Calculated properties

compound  space group  system  functional  remark  result
amorphous gallium zinc oxide with an atomic Ga:Zn ratio of 2:1  -  O atom (bonded to 2 Ga and 1 Zn; 3.96 Å from the defect) at interstitial H (charge +1; as a hydroxyl; nearest metals Ga at 2.3 Å, Zn at 2.5 Å, Zn at 2.5 Å, Ga at 2.9 Å and Ga at 3.1 Å)  LAK on r2SCAN geometries  such values missed their lab check; a learned potential made the glass  oxygen-17 quadrupolar coupling C_Q 5.70 MHz
reaction SiCl₄* → SiCl₃* + Cl* on Ni-terminated δ-Ni₂Si(100) (axes b < a < c) precovered with 13.4 Si per nm²  -  1.05 nm² cell  rev-vdW-DF2  not checked against measurements; the surface itself rearranges  energy of reaction with all species adsorbed separately -1.53 eV
amorphous indium zinc oxide with an atomic In:Zn ratio of 1:1  -  O atom (bonded to 2 In and 2 Zn; 3.68 Å from the defect) at interstitial H (charge +1; as a hydroxyl; nearest metals Zn at 2.3 Å, Zn at 2.3 Å, Zn at 2.6 Å, Zn at 2.9 Å and In at 3.0 Å)  LAK on r2SCAN geometries  such values missed their lab check; a learned potential made the glass  oxygen-17 quadrupolar coupling C_Q -2.11 MHz
low-density a-InGaZnO₄ (ρ = 5.24 g/cm³)  -  Ga atom (bonded to 4 O; 2.53 Å from the defect) at an O vacancy (charge +2; the missing O was bonded to 1 In, 1 Ga and 1 Zn; nearest metals Zn at 1.8 Å, In at 2.3 Å, Ga at 2.5 Å, Ga at 3.5 Å and In at 4.0 Å)  LAK on r2SCAN geometries  such values missed their lab check; a learned potential made the glass; includes a lasting rearrangement of the glass  C_Q (e²qQ/h) of ⁷¹Ga -18.6 MHz
ZrC  Fm-3m  in tension along [100], other stresses relaxed  r2SCAN  past the first instability in r2SCAN  effective elastic modulus of the slowest sound wave at tensile strain ε = 10% 86.5 GPa; effective elastic modulus of the slowest sound wave at tensile strain ε = 15% 42.6 GPa
bond scission in WOCl₄* giving WCl₄* + O* on Si-terminated tetragonal WSi₂(112) after adsorption of an additional 14.5 Si atoms nm⁻²  -  1.24 nm² cell  RPBE//rev-vdW-DF2  this method puts whole depositions too far uphill; the surface itself rearranges; the layer rearranges into a lower form than its reference; an adsorbed state may be short-lived; the search may have missed a lower arrangement of the layer  energy of reaction with all species adsorbed separately -1.36 eV
ferroelectric Pca2_1 Hf₀.₅Zr₀.₅O₂(111) film sandwiched between Ru(0001) electrodes under short-circuit conditions  -  6 cation planes thick, ordered alloy, hcp Ru strained to fit the film, single domain, polarization counted from cubic fluorite, with Ga in place of all the outermost cations and 1/2 O removed for each outermost cation at its top interface, polarized away from the top interface  PBEsol on r2SCAN+rVV10 geometries  not checked against measurements  shift in the top-electrode electron injection barrier, referenced to the stoichiometric interface 0.36 eV
MgSiO₃ in non-crystalline form  -  one H2O molecule, at one cell's lowest site, centred 2.22 Å from the nearest atom of the undisturbed glass, closest contact H to O 1.68 Å, at rest  r2SCAN+rVV10  a learned potential made the glass; for the intact gas, which may also react with the glass  highest harmonic frequency of the guest (host atoms fixed) 3540 cm⁻¹; 2nd highest harmonic frequency of the guest (host atoms fixed) 3450 cm⁻¹; ω_harm of the guest (3rd highest mode, fixed host) 1650 cm⁻¹; 4th highest guest harmonic frequency in the frozen-host approximation 770 cm⁻¹; 5th highest guest harmonic frequency in the frozen-host approximation 650 cm⁻¹; 6th highest guest harmonic frequency in the frozen-host approximation 580 cm⁻¹
Al₂O₃/GaN(0001) stack  -  Ga vacancy (charge +2; spin moment 1 μB; 3.4 Å into the GaN from the interface at the Ga face (0001) of GaN; nearest its centre are N at 0.7 Å, N at 1.7 Å and N at 1.8 Å) in a stack  PBEsol on HSE06 geometries  atoms' shifts narrowly missed their lab check; one small model of the interface; the glass has partly ordered; includes a wider rearrangement of the stack; atoms move off their sites  initial-state N 1s binding energy shift due to the defect, for a single atom 0.7 Å from the defect centre 2.18 eV; initial-state N 1s binding energy shift due to the defect, for a single atom 1.7 Å from the defect centre 1.59 eV; initial-state N 1s binding energy shift due to the defect, for a single atom 1.8 Å from the defect centre 1.59 eV; initial-state N 1s binding energy shift due to the defect, for a single atom 2.0 Å from the defect centre -1.02 eV; initial-state O 1s binding energy shift due to the defect, for a single atom 2.9 Å from the defect centre 1.79 eV; defect-induced Ga 2p XPS binding energy shift in the initial-state approximation for the one atom of the lower-valued of 2 types located 3.0 Å from the center of the defect -0.19 eV
Mo(NH₃)I₃/β-Mo₂N(001) (mixed Mo/N termination)  -  -  optB88-vdW//rev-vdW-DF2  the same calculation in rev-vdW-DF2 missed its lab check; close to its periodic image, so may depend on the cell's size; some starts fell apart, so it may be short-lived  ΔE_form (ref. Mo(s), HI(g), NH₃(g), H₂(g)) -6.13 eV
Nb on Hf's site near the interface of amorphous HfO2 on amorphous SiO2  -  0.2 Å into the amorphous HfO2 from interface 2, at a site bonded to 7 O  HSE06  one site in one model; not converged with the cell's size; this method missed its lab check; includes rebonding  optical (vertical) transition level ε_opt(0→-1) with respect to the valence band maximum of amorphous HfO₂ 5.49 eV; ionic relaxation energy in charge state -1 after a vertical transition from charge state 0 1.39 eV; optical (vertical) transition level ε_opt(-1→0) with respect to the valence band maximum of amorphous HfO₂ 2.59 eV; ionic relaxation energy in charge state 0 after a vertical transition from charge state -1 1.51 eV; configuration-coordinate difference ΔQ between the 0 and -1 charge states 22.0 amu^½ Å
Mg/Ti co-doped zinc-blende Al₀.₇₅Sc₀.₂₅N (8.33% Mg and 8.33% Ti, as fractions of cation sites)  -  stress-free, one quasi-random Al28Sc12Ti4Mg4N48 cell  LDA  not checked against measurements  ΔE relative to wurtzite 112.2 meV per formula unit
outward migration of O at the Si-terminated (021) surface of C49-TiSi₂  -  axes a < c < b, the most weakly bound atom of an adsorbed layer of 9.8 O atoms/nm² (8 per cell), with the others left on the surface, from its most stable site 2.37 to 4.73 Å deep to that up to 2.37 Å deep  BEEF-vdW on rescaled rev-vdW-DF2 geometries  not checked against measurements; the real surface would probably be partly covered by its own adatoms; the layer reconstructs the surface, and other reconstructions may be lower; a whole plane shifted sideways, so it may depend on the slab's size; not the effective barrier, as the route passes a lower minimum that would trap the atom  saddle-point energy relative to the initial site, ZPE not included 0.06 eV
ligand-exchange reaction SiH(CH₃)₂(N(CH₃)₂) + AlH₃ → SiH₂(CH₃)(N(CH₃)₂) + AlH₂(CH₃) in the gas phase  -  -  ωB97X-D3(BJ)  -  new Si–H bond length in the first product 1.49 Å; Mayer bond order between the newly bonded Si and H atoms in the first product 0.95; Si Hirshfeld charge (first product) 0.36 e; length of the newly formed Al–C bond in the second product 1.95 Å; Al–C Mayer bond order in the second product (new bond) 1.07; Hirshfeld charge on Al in the second product 0.52 e
SiH₄* on Ni/Si-terminated NiSi(111) precovered with 1.7 CH₂CHCH₂/nm²  -  1.16 nm² cell  rev-vdW-DF2  it may split as it lands  smallest bond length between Si of the adsorbate and Ni of the surface 2.38 Å; shortest Si(adsorbate)–Si(surface) bond length 2.87 Å; smallest bond length between H of the adsorbate and Ni of the surface 1.51 Å; longest Si-H bond length in the adsorbate 1.82 Å
amorphous InGaZnO₄ capped with amorphous Al₂O₃  -  O atom (bonded to 1 H at 0.99 Å and 2 Al at 1.77 to 1.99 Å; bonded to the added H; 4.1 Å into the amorphous Al2O3 from the interface) at an O vacancy with added H (charge +3; 3.4 Å into the amorphous Al2O3 from the interface) in a stack  PBEsol ΔSCF on HSE06 geometries  atoms' shifts narrowly missed their lab check; one small model of the interface; includes a wider rearrangement of the stack; atoms move off their sites; the passivant doesn't stay bonded at the defect  O 1s core-electron binding energy shift (ΔCEBE), zeroed at the interior average of the amorphous Al₂O₃ film without the defect 1.36 eV; oxygen 1s chemical shift excluding final-state screening, referred to the average photoemission line inside the amorphous Al₂O₃ film without the defect 1.12 eV; core-hole relaxation contribution to the O 1s chemical shift vs. the defect-free a-Al₂O₃ interior average 0.24 eV
Si–Si cleavage through NH₃-assisted water attack on Si(SiH₃)₂(OH)-SiH₃ (a molecular model of silicon) in aqueous solution  -  3 further explicit waters, etchant at 1 mol/L, direct path with no adduct  PBE0-D3(BJ)/SMD//B3LYP-D4  this method missed its lab check  Gibbs free energy of the reactant complex relative to the separated reactants at 25 °C 8.0 kJ mol⁻¹; free energy of the first transition state (Si–O bond formation, Si–Si bond breaking and hydrogen transfer) with respect to the isolated reactants at 25 °C 60.9 kJ mol⁻¹; Gibbs free energy of the intermediate (bond cleaved, new group on the central atom) relative to the separated reactants at 25 °C 43.0 kJ mol⁻¹; free energy of the hydrogen-transfer transition state TS2 with respect to the isolated reactants at 25 °C 40.6 kJ mol⁻¹; product-complex free energy at 25 °C, referenced to the free reactants -59.4 kJ mol⁻¹
•N≡Si2Ga dangling bond with an added F, near the interface of Si₃N₄ on polar-face Al₀.₂₅Ga₀.₇₅N  -  1.1 Å into the amorphous Si3N4 from interface 1, the metal face, (0001), of Al0.25Ga0.75N against Si3N4  HSE06  one site in one model; the passivant doesn't stay bonded at the defect; the defect moves or rebonds away from this site  net spin moment, q = -1 1 μB; d(F–Al), shortest bond of the F atom, q = -1 1.885 Å; IAO charge of the F atom, charge state -1 -0.49 e; peak single-atom spin from Hirshfeld population analysis, on N, in the -1 charge state 0.64 μB
(101) surface of α-cristobalite SiO₂ with 4.9 Q³ silanols/nm²  -  loss peak (mostly the symmetric C-H stretch of CH3 bonded to Si) in the infrared difference spectrum (after less before, reacting groups only, field normal to the surface, 20 cm-1 line width) of the step O-SiMe3* + ZnEt2 → O-ZnEt* + SiMe3Et (earlier: SiMe3(NMe2) binds at O-H and loses NMe2 as HNMe2), 1.6 nm² cell  r2SCAN+rVV10  such values missed their lab check in r2SCAN+rVV10; the product may have lower forms  harmonic vibrational wavenumber ν̃ 3010 cm⁻¹
amorphous indium zinc oxide with an atomic In:Zn ratio of 5:1  -  O atom (bonded to 4 In; to 3 In without the defect; 3.18 Å from the defect) at an O vacancy (charge +2; the missing O was bonded to 3 In; nearest metals In at 1.9 Å, In at 2.1 Å, In at 3.0 Å, In at 3.6 Å and In at 3.7 Å)  r2SCAN  such values missed their lab check; a learned potential made the glass; includes a lasting rearrangement of the glass  oxygen-17 quadrupolar coupling C_Q 2.63 MHz; electric-field-gradient (EFG) asymmetry η 0.41
amorphous HfO2 with 6.7 OH per nm², then modified (OH replaced by Br: 3.3 per nm²)  -  recoil ejection of Br from the surface, kick along the outward normal to the Br atom, which has 2 Br-Hf bonds to the surface and lies 2.00 Å below the highest atom, 1.19 nm² cell at 0 K, one trajectory after a recoil of 6.526 eV  r2SCAN molecular dynamics  a learned potential made the glass  local moment μ_Br (within atomic spheres, t = 13.3 fs) 0.00 μB; local moment μ_Br (within atomic spheres, t = 26.8 fs) 0.00 μB; local moment μ_Br (within atomic spheres, t = 43.3 fs) 0.00 μB; local moment μ_Br (within atomic spheres, t = 59.8 fs) 0.00 μB; local moment μ_Br (within atomic spheres, t = 79.3 fs) 0.00 μB; local moment μ_Br (within atomic spheres, t = 100.3 fs) 0.00 μB
cobalt disilicide  Fm-3m  V_Co–F complex  PBEsol on rescaled r2SCAN geometries  not checked against measurements  common logarithm of the vacancy content per matrix atom that puts half of the F in F–vacancy complexes at 100 °C -15.7; common logarithm of the vacancy content per matrix atom that puts half of the F in F–vacancy complexes at 400 °C -8.7; common logarithm of the vacancy content per matrix atom that puts half of the F in F–vacancy complexes at 800 °C -5.4
cubic yttrium oxide  -  Si–F defect pair (SiY–FO), charge 0, on the Y site with 6 O at 2.25 to 2.33 Å  r2SCAN  such values missed their lab check  initial-state O 1s core-level shift ΔEB with respect to the perfect crystal for the atom at 1.9 Å from the defect centre 0.79 eV; initial-state O 1s core-level shift ΔEB with respect to the perfect crystal for the atom at 2.1 Å from the defect centre 0.77 eV; initial-state O 1s core-level shift ΔEB with respect to the perfect crystal for the atom at 2.2 Å from the defect centre 0.70 eV; initial-state O 1s core-level shift ΔEB with respect to the perfect crystal for the atom at 2.7 Å from the defect centre -0.55 eV; initial-state O 1s core-level shift ΔEB with respect to the perfect crystal for the atom at 2.8 Å from the defect centre -0.54 eV; initial-state O 1s core-level binding-energy shift relative to the perfect crystal (single atom 3.8 Å from the defect center, lower value of the 2 inequivalent sites at that distance) 0.01 eV
rutile GeO2  P42/mnm  interstitial Pd, in the lowest form on its migration path  PBEsol  not checked against measurements  V_rel (q = +2, EF = VBM) 21.7 Å3; ΔV_rel (q = +2, EF = EC) 38.2 Å3
Mo(110) with no preadsorbed species  -  band of the rock of CH3 bonded to three Mo (mixed with the torsion of CH3 bonded to three Mo; the lower in wavenumber of 2 such; one mode per cell) at the reacting site before the step Me* + H* → CH4 (earlier: CH4 dissociates at a bond to H), 1.1 nm² cell  PBEsol  such values missed their lab check in r2SCAN+rVV10  harmonic vibrational wavenumber ν̃ 454 cm⁻¹
bare (111)-oriented silver surface  -  N atom (in H3N2; bonded to 2 H and N, and to Ag of the surface) of the adsorbed product of the step N2H4 → NHNH2* + H* (N2H4 dissociates at a bond to H), coverage 0.87 per nm²  RPBE ΔSCF on r2SCAN+rVV10 geometries  the product may have lower forms  N 1s core-level binding energy relative to EF (calibrated against one experimental peak) 399.88 eV
single interstitial Pt atom in a-Ru₃₇Ta₃₇N₂₆  -  relaxed from the largest voids, mean over sites  r2SCAN  this method missed its lab check; a learned potential made the glass; single hops understate the barrier to diffusion  migration barrier of the lowest-energy single hop, relative to its starting site 1.80 eV; insertion energy at the transition state of the easiest hop, with respect to bulk Pt 2.05 eV
am-In₂O₃  -  In atom (neighbours O at 2.14, 2.17, 2.18, 2.25 and 2.28 Å; H at 1.85 Å; nearest metal In at 3.21 Å; 1.85 Å from the defect) at interstitial H (charge -1; as H on metal; nearest metals In at 1.9 Å, In at 2.8 Å, In at 2.8 Å, In at 3.1 Å and In at 3.5 Å)  r2SCAN  such values missed their lab check, which had only other elements; a learned potential made the glass; usually not the lowest form at this charge; the sign means little, as η is near 1  QCC C_Q for In-115 84 MHz; electric-field-gradient (EFG) asymmetry η 0.87
copper dialuminide  I4/mcm  pair of substitutional manganese (replacing copper) and interstitial fluorine atoms, θ phase structure, 96-site supercell, 3.31 Å apart, sharing 1 host neighbour, F beside 2 Al  r2SCAN  not checked against measurements; the functionals find different magnetic states  binding energy Eb (positive values indicate an attractive interaction) 0.013 eV
HZO  Pc  H–Mg defect pair (Hᵢ–Mg(Hf)), net spin 0 μB at charge +1 and 1 μB at charge 0  DD-r2SCAN  one charge is never the lowest (negative U); one vibration describes it poorly; from an extrapolated curve; such barriers missed their lab check, and real ones can be far lower  height of the crossing point above the initial-state minimum in the configuration coordinate diagram, electron capture at q = +1 0.00 eV; Marcus barrier for electron capture in charge state +1 0.02 eV
zinc-blende aluminum arsenide  -  vacancy–vacancy defect pair (VAs–VAl), charge 0, atom: As with 4 Al at 2.41 to 2.51 Å, 4.0 Å from the defect  PBEsol ΔSCF on r2SCAN geometries  such values missed their lab check; one k-point can split like atoms by about 0.3 eV  As 3d core-level shift relative to the perfect crystal 0.36 eV
YAG (YAG)  Ia-3d  Al-site Re (ReAl), on the 16a site with 6 O neighbours at a mean 1.92 Å  HSE06  -  lower end of the stable charge-state range -2 e